Calculated properties

| Crystal | Symmetry | Method | Result |
|---|---|---|---|
| tetragonal Bi₃O₂S₃ | I4/mmm, tetragonal | r²SCAN+rVV10 | minimum energy separation to the next conduction band for states near the CBM 0.00 eV; smallest separation ΔE_min to the next band for near-edge hole states 0.16 eV; heavier-carrier mean m* 1.08 m_e |
| trigonal CaSi₂H₄I₂ | P3m1, trigonal | r2SCAN meta-GGA | minimum energy separation to the next conduction band for states near the CBM 1.51 eV; smallest separation ΔE_min to the next band for near-edge hole states 0.00 eV; average in-plane hole effective mass (r2SCAN) 0.37 m_e |
| orthorhombic Tl₂FeIF₄ | Amm2, orthorhombic | r2SCAN meta-GGA | minimum energy separation to the next conduction band for states near the CBM 0.22 eV; smallest separation ΔE_min to the next band for near-edge hole states 0.05 eV |
| monoclinic Cs₂AgGeCl₅ | C2/m, monoclinic | r2SCAN meta-GGA | minimum energy separation to the next conduction band for states near the CBM 0.72 eV; smallest separation ΔE_min to the next band for near-edge hole states 0.01 eV; energy separation between the CBM and the opposite-spin conduction band edge 0.00 eV; splitting between the spin-up and spin-down valence band maxima 0.00 eV |
| tetragonal La₄MgO₆Te | P4/mmm, tetragonal | r2SCAN meta-GGA | minimum energy separation to the next conduction band for states near the CBM 0.71 eV; smallest separation ΔE_min to the next band for near-edge hole states 0.00 eV; energy separation between the CBM and the opposite-spin conduction band edge 0.00 eV; splitting between the spin-up and spin-down valence band maxima 0.00 eV |
| tetragonal Ca₂InTa₃O₁₀ | P4/mmm, tetragonal | r2SCAN meta-GGA | minimum energy separation to the next conduction band for states near the CBM 0.24 eV; smallest separation ΔE_min to the next band for near-edge hole states 0.58 eV; energy separation between the CBM and the opposite-spin conduction band edge 0.00 eV; splitting between the spin-up and spin-down valence band maxima 0.00 eV |
| trigonal GeMoAsTe₂ | P3̄m1, trigonal | r2SCAN meta-GGA | minimum energy separation to the next conduction band for states near the CBM 0.00 eV; smallest separation ΔE_min to the next band for near-edge hole states 0.14 eV; average in-plane hole effective mass (r2SCAN) 1.36 m_e |
| orthorhombic GaHfS₄Cl | Pmmn, orthorhombic | r²SCAN+rVV10 | minimum energy separation to the next conduction band for states near the CBM 0.14 eV; smallest separation ΔE_min to the next band for near-edge hole states 0.08 eV; electron effective mass averaged in the layer plane 0.36 m_e |
| α-ZrNCl | Pmmn, orthorhombic | r2SCAN meta-GGA | minimum energy separation to the next conduction band for states near the CBM 1.06 eV; smallest separation ΔE_min to the next band for near-edge hole states 0.95 eV; average in-plane hole effective mass (r2SCAN) 0.49 m_e |
| hexagonal W₃Se₄S₂ | P6̄m2, hexagonal | r2SCAN meta-GGA | minimum energy separation to the next conduction band for states near the CBM 0.99 eV; smallest separation ΔE_min to the next band for near-edge hole states 0.01 eV; r2SCAN mean in-plane electron effective mass m_e* 0.30 m_e |